Calculated properties

Rb$_{2}$NaMoOF$_{5}$ (Fmm2) was studied in r2SCAN+U, where its calculated least direct gap equals 1.57 eV.

Within HSE06, K$_{2}$CuNiF$_{6}$ (P4/mmm) is found to have a calculated least direct gap of 3.08 eV.

GdBiBr$_{6}$ (C2) was studied in HSE06, where its calculated least direct gap equals 4.44 eV and its calculated band gap with spin-orbit coupling equals 3.91 eV.

Within HSE06, Rb$_{3}$PbNi$_{2}$F$_{9}$ (P-3m1) is found to have a calculated least direct gap of 5.71 eV and a calculated band gap with spin-orbit coupling of 5.36 eV.

K$_{2}$(H$_{6}$TeO$_{6}$)(NO$_{3}$)$_{2}$·2H$_{2}$O (P2$_{1}$/c) was studied in HSE06, where its calculated least direct gap equals 5.32 eV, its calculated band gap with spin-orbit coupling equals 5.31 eV and its calculated least direct gap with spin-orbit coupling equals 5.32 eV.

K$_{2}$(H$_{2}$O$_{2}$)(C$_{2}$O$_{4}$) (C2/c) was studied in HSE06, where its calculated least direct gap equals 5.41 eV and its calculated band gap with spin-orbit coupling equals 5.38 eV.

Within HSE06, C$_{16}$H$_{16}$O$_{5}$S (P-1) is found to have a calculated least direct gap of 3.80 eV and a calculated band gap with spin-orbit coupling of 3.80 eV.

NaTlCuCl$_{6}$ (C2) was studied in HSE06, where its calculated least direct gap equals 3.04 eV and its calculated band gap with spin-orbit coupling equals 2.97 eV.